Simulation summary

Co2ZrHf2Si3 in Cmcm by r2SCAN meta-GGA => unscreened plasma frequency 2.79 eV, Fermi velocity v_F (rms) 2.96 ×10⁵ m/s, ρλ 20.7 ×10⁻¹⁶ Ω m², min. plasma freq. 2.18 eV, ω_p,max 3.17 eV, product of resistivity and electron mean free path along the most favourable axis 16.8 ×10⁻¹⁶ Ω m²
ZnSr2Ge2 in C2/m by r2SCAN meta-GGA => unscreened plasma frequency 1.18 eV, Fermi velocity v_F (rms) 4.15 ×10⁵ m/s, ρλ 157 ×10⁻¹⁶ Ω m², min. plasma freq. 0.89 eV, ω_p,max 1.47 eV, product of resistivity and electron mean free path along the most favourable axis 106 ×10⁻¹⁶ Ω m²